Within r²SCAN with half a core hole, an O atom (neighbours Ga at 1.87 Å (which has 5 O), Ga at 1.91 Å (5 O), In at 2.25 Å (6 O)) in amorphous In-Ga-O with In:Ga = 1:1 (pristine structure from quench run 6, 1 eV line broadening, absolute energy scale set by the measured peak of ZnO) (remark: not checked against measurements; a learned potential made the glass) is found to have an absolute height of the 1st of 3 peaks in the oxygen K-edge absorption spectrum of 0.84 Mb, an oxygen K-edge photoabsorption cross section at peak 2 of 3 of 0.96 Mb and an absolute height of the 3rd of 3 oxygen K-edge absorption peaks of 1.13 Mb.
the reaction TiCl4(g) + 2 SiH3CH3(g) → TiSi2(s) + 2 CH4(g) + 4 HCl(g) was studied in r²SCAN+rVV10//rev-vdW-DF2 (remark: this method missed its lab check, putting depositions too far uphill), where its electronic contribution to the reaction energy equals 2.49 eV, its free energy of reaction, ΔGr, at 200 °C and a partial pressure of 1 bar for each gas equals 0.96 eV, its free energy of reaction, ΔGr, at 300 °C and a partial pressure of 1 bar for each gas equals 0.64 eV and its free energy of reaction, ΔGr, at 400 °C and a partial pressure of 1 bar for each gas equals 0.31 eV.
the surface reaction SiCl4_ad → SiCl3_ad + Cl_ad on Si-terminated WSi2(112) (tetragonal phase) in the presence of 7.2 coadsorbed N per nm² (1.24 nm² surface supercell) was studied in r²SCAN+rVV10//rev-vdW-DF2 (remark: not checked against measurements; the surface itself rearranges), where its ΔEr (each adsorbed species calculated separately) equals -1.29 eV.
Within r2SCAN, an In atom (bonded to 5 O; 3.36 Å from the defect) at interstitial H (charge -1; as H on metal; nearest metals In at 1.7 Å, In at 2.5 Å, In at 3.1 Å, In at 3.3 Å and In at 3.4 Å) in amorphous In-Zn-O with In:Zn = 5:1 (remark: such values missed their lab check, which had only other elements; a learned potential made the glass; usually not the lowest form at this charge; includes a lasting rearrangement of the glass) is found to have a quadrupole coupling constant C_Q of ¹¹⁵In of -169 MHz and a quadrupolar asymmetry of 0.73.